Computed values

| crystal | space group | functional | remark | magnetization M [μB per atom] |
|---|---|---|---|---|
| Ni₂RuWRe₂O₁₂ | Cmmm | r²SCAN | the magnetic order is undecided | 0.22 |
| ZnSiO3 | Cmme | HSE | - | 0.00 |
| Hf₂TaGaC₂ | P3̄m1 | r²SCAN | - | 0.00 |
| α-manganese telluride | - | r²SCAN | - | 0.00 |
| PbLu₁₅W₇TcO₄₈ | P1 | r²SCANh | the magnetic order is undecided | 0.03 |
| PtGe₂Te₂I₂Cl₂ | P3̄m1 | rev-vdW-DF2 | - | 0.00 |
| Mg₃Zn₁₅Ge₂F₄₀ | P1 | r²SCAN | - | 0.00 |
| CsCuThSe₃ | Cmcm | r²SCAN | - | 0.00 |
| CsCuUTeS2 | Cmcm | r²SCAN+rVV10 | the magnetic order is undecided | 0.33 |
| Tm₃NiAl₃Si₂ | P6̄2m | r²SCAN | 4f moments left out | 0.00 |
| Rb₃Ac₂AuS₄ | R3̄m | r²SCAN | - | 0.00 |
| CsCu15Sn16 | P-3m1 | r²SCAN+rVV10 | - | 0.00 |
| Ir₂Nb₉N₈ | R3m | LDA | - | 0.00 |
| B₂AsP | P4̄m2 | HSE | - | 0.00 |
| HfZr₃C₄ | Pm3̄m | r²SCAN | - | 0.00 |
| Zr₃Co₄Si₄ | I4/mmm | r²SCAN | - | 0.00 |
| Ir₆In₂B₃Sb | P6̄2m | r²SCAN | - | 0.00 |
| Ti7WN8 | Fm-3m | r²SCAN | - | 0.00 |
| Ga₃₁BiAs₈P₂₄ | R3m | r²SCANh | - | 0.00 |
| Sc2Nb2F13 | P-1 | r²SCAN | the magnetic order is undecided | 0.18 |
| LiIn₅Se₄S₄ | P4̄2m | r²SCAN+rVV10 | - | 0.00 |
| chalcopyrite copper gallium telluride | I4̄2d | HSEsol | - | 0.00 |
| In2TeSe | R3m | r²SCAN+rVV10 | - | 0.00 |
| OsCl3 | P63/mcm | r²SCAN+rVV10 | the magnetic order is undecided | 0.05 |